Formula, Method, Remark, Result
Fe3Si on c-BN(110), r2SCAN with HSE06 band edges, this method failed its lab check, n-type Schottky barrier 2.42 eV; p-type Schottky barrier 3.36 eV
HfB2/AlGaN2(10-10) stack, r2SCAN with HSE06 band edges, this method failed its lab check, n-type Schottky barrier 1.33 eV; p-type Schottky barrier 2.86 eV
tetragonal Zr3Ge(110) contact on hexagonal WS2(0001), r2SCAN+rVV10 with HSE06 band edges, this method failed a lab check: a barrier's change between two metals on one substrate, n-type Schottky barrier 0.57 eV; p-type Schottky barrier 0.93 eV
Os(0001) on ZrO2(001) (baddeleyite structure), r2SCAN+rVV10 with HSE06 band edges, -, n-type Schottky barrier 1.69 eV
PdGe/AlGaN2(000-1) stack, r2SCAN with HSE06 band edges, this method failed its lab check, n-type Schottky barrier 2.66 eV; p-type Schottky barrier 1.53 eV
LaSe on InP(110), r2SCAN with HSE06 band edges, this method failed its lab check, n-type Schottky barrier 0.29 eV; p-type Schottky barrier 1.04 eV
"La5Si3/Si(001) stack, with N segregated at the interface", r2SCAN with HSE06 band edges, this method failed its lab check, n-type Schottky barrier 0.32 eV; p-type Schottky barrier 0.80 eV
amorphous Al0.6Dy0.4O1.5 on top of 4H-SiC, r2SCAN with hybrid band edges, a learned potential made the glass; this method failed a lab check: barrier for electrons; 4f levels left out, conduction-band offset ΔEc (Al0.6Dy0.4O1.5 relative to 4H-SiC) 0.821 eV